Calculated properties

When FeIrBr$_6$ (P$\bar{3}$1c, #163) (at 300 K) is calculated with r2SCAN+U+rVV10, the phonon thermal conductivity in the a direction inside one 100 nm grain is 2.7 W m-1 K-1, the intragranular κ$_{lat}$ along the b axis (grain size 100 nm) is 2.7 W m-1 K-1 and the intragranular κ$_{lat}$ along the c axis (grain size 100 nm) is 0.51 W m-1 K-1.

We ran r2SCAN+rVV10 on Sr$_2$CaP$_2$ (Cmc2$_1$, #36) (at 600 K) and found that its phonon thermal conductivity in the a direction inside one 100 nm grain is 1.1 W m-1 K-1, its intragranular κ$_{lat}$ along the b axis (grain size 100 nm) is 0.76 W m-1 K-1 and its intragranular κ$_{lat}$ along the c axis (grain size 100 nm) is 0.80 W m-1 K-1.

We ran DFT (r2SCAN) on hexagonal FeGe (P6/mmm) (at 300 K) (remark: metallic, and in good metals electrons carry most of the heat; the lattice part leaves out scattering by electrons, so may be too high) and found that its phonon thermal conductivity in the a direction inside one 100 nm grain is 6.0 W m-1 K-1, its intragranular κ$_{lat}$ along the b axis (grain size 100 nm) is 6.0 W m-1 K-1 and its intragranular κ$_{lat}$ along the c axis (grain size 100 nm) is 7.3 W m-1 K-1.

We ran DFT (r2SCAN) on huntite-type NdAl3(BO3)4 (at 600 K) and found that its phonon thermal conductivity in the a direction inside one 100 nm grain is 4.7 W m-1 K-1, its intragranular κ$_{lat}$ along the b axis (grain size 100 nm) is 4.7 W m-1 K-1 and its intragranular κ$_{lat}$ along the c axis (grain size 100 nm) is 4.1 W m-1 K-1.